## a-InGaZnO₄ (cooling rate 3 K/ps), no defects
LAK on r²SCAN geometries results
remark: such values missed their lab check, which had only other elements; a learned potential made the glass
mean absolute C_Q(¹¹⁵In), avg. of 7 quenched samples: 206 MHz
lowest per-sample mean magnitude of the ¹¹⁵In nuclear quadrupole coupling constant C_Q across 7 quenched samples: 179 MHz
¹¹⁵In ⟨abs(C_Q)⟩ (max over 7 quenched cells): 225 MHz
scatter (1σ) of the mean size of the quadrupole coupling C_Q of ¹¹⁵In (over 7 quenched samples): 14 MHz

## amorphous mixed oxide of indium, gallium and zinc in the atomic proportions 2:1:1, 36 In atoms, quenched sample no. 6, free of defects
DFT-r2SCAN results
remark: such values missed their lab check, which had only other elements; a learned potential made the glass
avg. ¹¹⁵In QCC magnitude (C_Q, all sites): 207 MHz
¹¹⁵In QCC C_Q (mean magnitude over the 14 atoms with an oxygen coordination number of 5): 215 MHz
¹¹⁵In QCC C_Q (mean magnitude over the 21 atoms with an oxygen coordination number of 6): 205 MHz

## amorphous In-Ga-Zn oxide (In:Ga:Zn = 1:4:1), 12 In atoms, defect-free, quenched sample 1
LAK on r²SCAN geometries results
remark: such values missed their lab check, which had only other elements; a learned potential made the glass
avg. ¹¹⁵In QCC magnitude (C_Q, all sites): 219 MHz
¹¹⁵In QCC C_Q (mean magnitude over the 7 atoms with an oxygen coordination number of 5): 224 MHz
¹¹⁵In QCC C_Q (mean magnitude over the 5 atoms with an oxygen coordination number of 6): 213 MHz

## amorphous In-Zn-O with In:Zn = 1:1, no defects
r²SCAN with semicore states results
remark: such values missed their lab check, which had only other elements; a learned potential made the glass
mean absolute C_Q(¹¹⁵In), avg. of 4 quenched samples: 218 MHz
lowest per-sample mean magnitude of the ¹¹⁵In nuclear quadrupole coupling constant C_Q across 4 quenched samples: 212 MHz
¹¹⁵In ⟨abs(C_Q)⟩ (max over 4 quenched cells): 223 MHz
scatter (1σ) of the mean size of the quadrupole coupling C_Q of ¹¹⁵In (over 4 quenched samples): 5 MHz

## amorphous mixed oxide of indium, gallium and zinc in the atomic proportions 4:2:3, 32 In atoms, quenched sample no. 4, free of defects
r²SCAN with semicore states results
remark: such values missed their lab check, which had only other elements; a learned potential made the glass
avg. ¹¹⁵In QCC magnitude (C_Q, all sites): 226 MHz
¹¹⁵In QCC C_Q (mean magnitude over the 14 atoms with an oxygen coordination number of 5): 241 MHz
¹¹⁵In QCC C_Q (mean magnitude over the 17 atoms with an oxygen coordination number of 6): 214 MHz

## amorphous mixed oxide of indium, gallium and zinc in the atomic proportions 10:1:1, 60 In atoms, quenched sample no. 4, free of defects
DFT-r2SCAN results
remark: such values missed their lab check, which had only other elements; a learned potential made the glass
avg. ¹¹⁵In QCC magnitude (C_Q, all sites): 201 MHz
¹¹⁵In QCC C_Q (mean magnitude over the 28 atoms with an oxygen coordination number of 5): 217 MHz
¹¹⁵In QCC C_Q (mean magnitude over the 29 atoms with an oxygen coordination number of 6): 187 MHz

## amorphous mixed oxide of indium, gallium and zinc in the atomic proportions 5:1:3, 40 In atoms, quenched sample no. 1, free of defects
HSE06 on r²SCAN geometries results
remark: such values missed their lab check, which had only other elements; a learned potential made the glass
avg. ¹¹⁵In QCC magnitude (C_Q, all sites): 187 MHz
¹¹⁵In QCC C_Q (mean magnitude over the 13 atoms with an oxygen coordination number of 5): 228 MHz
¹¹⁵In QCC C_Q (mean magnitude over the 27 atoms with an oxygen coordination number of 6): 167 MHz

## amorphous In-Ga-Zn oxide (In:Ga:Zn = 3:1:2), 36 In atoms, defect-free, quenched sample 2
r²SCAN with semicore states results
remark: such values missed their lab check, which had only other elements; a learned potential made the glass
avg. ¹¹⁵In QCC magnitude (C_Q, all sites): 209 MHz
¹¹⁵In QCC C_Q (mean magnitude over the 17 atoms with an oxygen coordination number of 5): 241 MHz
¹¹⁵In QCC C_Q (mean magnitude over the 18 atoms with an oxygen coordination number of 6): 178 MHz

## amorphous In2O3, 72 In atoms, defect-free, quenched sample 1
r²SCAN with semicore states results
remark: such values missed their lab check, which had only other elements; a learned potential made the glass
avg. ¹¹⁵In QCC magnitude (C_Q, all sites): 214 MHz
¹¹⁵In QCC C_Q (mean magnitude over the 35 atoms with an oxygen coordination number of 5): 234 MHz
¹¹⁵In QCC C_Q (mean magnitude over the 35 atoms with an oxygen coordination number of 6): 195 MHz

## amorphous mixed oxide of indium, gallium and zinc in the atomic proportions 1:1:2, 18 In atoms, quenched sample no. 3, free of defects
DFT-r2SCAN results
remark: such values missed their lab check, which had only other elements; a learned potential made the glass
avg. ¹¹⁵In QCC magnitude (C_Q, all sites): 204 MHz
¹¹⁵In QCC C_Q (mean magnitude over the 11 atoms with an oxygen coordination number of 5): 216 MHz
¹¹⁵In QCC C_Q (mean magnitude over the 6 atoms with an oxygen coordination number of 6): 193 MHz

## amorphous mixed oxide of indium, gallium and zinc in the atomic proportions 1:1:4, 12 In atoms, quenched sample no. 3, free of defects
HSE06 on r²SCAN geometries results
remark: such values missed their lab check, which had only other elements; a learned potential made the glass
avg. ¹¹⁵In QCC magnitude (C_Q, all sites): 226 MHz
¹¹⁵In QCC C_Q (mean magnitude over the 8 atoms with an oxygen coordination number of 5): 210 MHz
¹¹⁵In QCC C_Q (mean magnitude over the 4 atoms with an oxygen coordination number of 6): 260 MHz

## amorphous In-Ga-O with In:Ga = 1:5, 12 In atoms, quenched sample no. 2, free of defects
r²SCAN with semicore states results
remark: such values missed their lab check, which had only other elements; a learned potential made the glass
avg. ¹¹⁵In QCC magnitude (C_Q, all sites): 253 MHz
¹¹⁵In QCC C_Q (mean magnitude over the 3 atoms with an oxygen coordination number of 5): 254 MHz
¹¹⁵In QCC C_Q (mean magnitude over the 9 atoms with an oxygen coordination number of 6): 253 MHz

## amorphous In-Ga-O with In:Ga = 1:2, 24 In atoms, quenched sample no. 1, free of defects
HSE06 on r²SCAN geometries results
remark: such values missed their lab check, which had only other elements; a learned potential made the glass
avg. ¹¹⁵In QCC magnitude (C_Q, all sites): 243 MHz
¹¹⁵In QCC C_Q (mean magnitude over the 10 atoms with an oxygen coordination number of 5): 255 MHz
¹¹⁵In QCC C_Q (mean magnitude over the 11 atoms with an oxygen coordination number of 6): 236 MHz

## amorphous mixed oxide of indium, gallium and zinc in the atomic proportions 2:2:1, 28 In atoms, quenched sample no. 6, free of defects
DFT-r2SCAN results
remark: such values missed their lab check, which had only other elements; a learned potential made the glass
avg. ¹¹⁵In QCC magnitude (C_Q, all sites): 218 MHz
¹¹⁵In QCC C_Q (mean magnitude over the 18 atoms with an oxygen coordination number of 5): 211 MHz
¹¹⁵In QCC C_Q (mean magnitude over the 9 atoms with an oxygen coordination number of 6): 232 MHz

## amorphous In-Ga-Zn oxide (In:Ga:Zn = 4:1:1), defect-free
r²SCAN with semicore states results
remark: such values missed their lab check, which had only other elements; a learned potential made the glass
mean absolute C_Q(¹¹⁵In), avg. of 4 quenched samples: 215 MHz
lowest per-sample mean magnitude of the ¹¹⁵In nuclear quadrupole coupling constant C_Q across 4 quenched samples: 211 MHz
¹¹⁵In ⟨abs(C_Q)⟩ (max over 4 quenched cells): 225 MHz
scatter (1σ) of the mean size of the quadrupole coupling C_Q of ¹¹⁵In (over 4 quenched samples): 6 MHz

## amorphous In-Ga-Zn oxide (In:Ga:Zn = 5:1:6), 30 In atoms, defect-free, quenched sample 1
DFT-r2SCAN results
remark: such values missed their lab check, which had only other elements; a learned potential made the glass
avg. ¹¹⁵In QCC magnitude (C_Q, all sites): 203 MHz
¹¹⁵In QCC C_Q (mean magnitude over the 13 atoms with an oxygen coordination number of 5): 228 MHz
¹¹⁵In QCC C_Q (mean magnitude over the 15 atoms with an oxygen coordination number of 6): 172 MHz

## amorphous In-Ga-O with In:Ga = 3:1, no defects
HSE06 on r²SCAN geometries results
remark: such values missed their lab check, which had only other elements; a learned potential made the glass
mean absolute C_Q(¹¹⁵In), avg. of 4 quenched samples: 217 MHz
lowest per-sample mean magnitude of the ¹¹⁵In nuclear quadrupole coupling constant C_Q across 4 quenched samples: 205 MHz
¹¹⁵In ⟨abs(C_Q)⟩ (max over 4 quenched cells): 231 MHz
scatter (1σ) of the mean size of the quadrupole coupling C_Q of ¹¹⁵In (over 4 quenched samples): 13 MHz

## amorphous mixed oxide of indium, gallium and zinc in the atomic proportions 3:2:1, 36 In atoms, quenched sample no. 2, free of defects
LAK on r²SCAN geometries results
remark: such values missed their lab check, which had only other elements; a learned potential made the glass
avg. ¹¹⁵In QCC magnitude (C_Q, all sites): 211 MHz
¹¹⁵In QCC C_Q (mean magnitude over the 16 atoms with an oxygen coordination number of 5): 208 MHz
¹¹⁵In QCC C_Q (mean magnitude over the 18 atoms with an oxygen coordination number of 6): 204 MHz

## amorphous In-Ga-Zn oxide (In:Ga:Zn = 1:3:6), 7 In atoms, defect-free, quenched sample 1
r²SCAN with semicore states results
remark: such values missed their lab check, which had only other elements; a learned potential made the glass
avg. ¹¹⁵In QCC magnitude (C_Q, all sites): 204 MHz
¹¹⁵In QCC C_Q (mean magnitude over the 3 atoms with an oxygen coordination number of 5): 255 MHz
¹¹⁵In QCC C_Q (mean magnitude over the 3 atoms with an oxygen coordination number of 6): 136 MHz

## amorphous In-Ga-O with In:Ga = 2:1, 48 In atoms, quenched sample no. 1, free of defects
r²SCAN with semicore states results
remark: such values missed their lab check, which had only other elements; a learned potential made the glass
avg. ¹¹⁵In QCC magnitude (C_Q, all sites): 213 MHz
¹¹⁵In QCC C_Q (mean magnitude over the 18 atoms with an oxygen coordination number of 5): 225 MHz
¹¹⁵In QCC C_Q (mean magnitude over the 27 atoms with an oxygen coordination number of 6): 205 MHz

## amorphous mixed oxide of indium, gallium and zinc in the atomic proportions 2:3:1, 24 In atoms, quenched sample no. 1, free of defects
LAK on r²SCAN geometries results
remark: such values missed their lab check, which had only other elements; a learned potential made the glass
avg. ¹¹⁵In QCC magnitude (C_Q, all sites): 199 MHz
¹¹⁵In QCC C_Q (mean magnitude over the 11 atoms with an oxygen coordination number of 5): 195 MHz
¹¹⁵In QCC C_Q (mean magnitude over the 12 atoms with an oxygen coordination number of 6): 203 MHz

## amorphous In-Ga-O with In:Ga = 1:1, 36 In atoms, quenched sample no. 1, free of defects
DFT-r2SCAN results
remark: such values missed their lab check, which had only other elements; a learned potential made the glass
avg. ¹¹⁵In QCC magnitude (C_Q, all sites): 214 MHz
¹¹⁵In QCC C_Q (mean magnitude over the 13 atoms with an oxygen coordination number of 5): 234 MHz
¹¹⁵In QCC C_Q (mean magnitude over the 20 atoms with an oxygen coordination number of 6): 199 MHz

## amorphous mixed oxide of indium, gallium and zinc in the atomic proportions 1:2:1, 18 In atoms, quenched sample no. 4, free of defects
DFT-r2SCAN results
remark: such values missed their lab check, which had only other elements; a learned potential made the glass
avg. ¹¹⁵In QCC magnitude (C_Q, all sites): 195 MHz
¹¹⁵In QCC C_Q (mean magnitude over the 7 atoms with an oxygen coordination number of 5): 211 MHz
¹¹⁵In QCC C_Q (mean magnitude over the 11 atoms with an oxygen coordination number of 6): 185 MHz

## amorphous mixed oxide of indium, gallium and zinc in the atomic proportions 1:3:2, 12 In atoms, quenched sample no. 2, free of defects
HSE06 on r²SCAN geometries results
remark: such values missed their lab check, which had only other elements; a learned potential made the glass
avg. ¹¹⁵In QCC magnitude (C_Q, all sites): 219 MHz
¹¹⁵In QCC C_Q (mean magnitude over the 6 atoms with an oxygen coordination number of 5): 234 MHz
¹¹⁵In QCC C_Q (mean magnitude over the 6 atoms with an oxygen coordination number of 6): 205 MHz